α-cristobalite SiO2(101) with 4.9 single silanols per nm², C atom (in a molecule with no bond to the surface; bonded to 3 H and Si; one of 3 alike) of intact adsorbed SiMe3(NEt2), coverage 0.61 per nm²; HSE06 ΔSCF on r2SCAN+rVV10 geometries (remark: its lab check passed, but had no case like this); carbon 1s ionisation energy referred to the adsorbate-free surface's vacuum level after calibration against a single measured line: 289.50 eV